Computed values

Crystal  Space group  Method  Result
Ta3NbW3  #38  r2SCAN meta-GGA  mean distance from Nb to its 14 nearest neighbours 3.005 Å
Ti4NbMoSi2  #6  r2SCAN meta-GGA  mean distance from Nb to its 14 nearest neighbours 2.892 Å; mean distance from Ti to its 14 nearest neighbours 2.895 Å
Ta2Ti3NbW8Cr2  #6  r2SCAN meta-GGA  mean distance from Nb to its 14 nearest neighbours 2.944 Å; mean distance from Ti to its 14 nearest neighbours 2.933 Å